{"compound": "Cd3Sn3WO12", "space_group": "R3", "method": "HSE06", "calculated largest energy gap near the Fermi level [eV]": 3.022, "calculated ε(lowest unoccupied) − ε(highest occupied) [eV]": 3.022}
{"compound": "YNiIn", "space_group": "P31m", "system": "Hf substituting for Y, 1 in 9", "method": "r2SCAN", "lattice parameter a [Å]": 7.431, "c lattice constant [Å]": 3.706, "doped-site bond distance d_avg, averaged over the 11 nearest neighbours [Å]": 2.991, "change in cell volume per atom [%]": -1.649}
{"compound": "Cu3SbS4", "space_group": "Pmn2_1", "system": "zinc substitutional on copper (site 1 of 2), 1 in 12", "method": "LDA", "remark": "doubtful: it includes the strain energy of another functional's geometry", "energy of substitution [eV]": -0.6}
{"compound": "InGa2Sb3", "space_group": "Cmc21", "system": "(110) surface, 13.0 Å film", "method": "vdW-DF-cx", "calculated E_g (direct) [eV]": 0.753}
{"compound": "Y6Si2CI6", "space_group": "C2/m", "method": "r2SCAN+D3(BJ)", "remark": "doubtful", "electron effective mass [m_0]": 0.43}
{"compound": "BaWO4", "space_group": "C2/c", "method": "HSEsol", "calculated largest energy gap near the Fermi level [eV]": 6.337, "calculated ε(lowest unoccupied) − ε(highest occupied) [eV]": 6.337}
{"compound": "In2Al3P5", "space_group": "Cm", "system": "neutral In-on-P antisite (site 5 of 5), 30-atom cell, from the pure elements", "method": "r2SCAN", "defect formation enthalpy ΔH_f [eV]": 4.2}
{"compound": "Ca3MgIn4", "space_group": "P4/mmm", "system": "(110)-oriented surface, 10.5 Å film", "method": "PBEsol", "remark": "doubtful: the cells may differ in a second way, such as a distortion that only some of them made, so their differences needn't come from the stated change", "WF [eV]": 3.2}
{"compound": "ordered CdSiSb0.5As1.5", "space_group": "C2", "method": "r2SCAN", "formation energy [eV atom⁻¹]": -0.1}
{"compound": "ordered Y3In0.75Al0.25", "space_group": "P4/mmm", "method": "r2SCAN+D3(BJ)", "density of states within about 0.4 eV of the Fermi energy [states/eV per atom]": 1.151}
{"compound": "Ag4SiCO6", "space_group": "Pm", "method": "r2SCAN", "atomic volume [Å^3/atom]": 13}
{"compound": "NbWS4", "space_group": "R3m", "system": "arsenic substitutional on sulfur (site 3 of 8), 1 in 24", "method": "r2SCAN+D3(BJ)", "density of states within about 0.4 eV of the Fermi energy [states/eV per atom]": 0.375}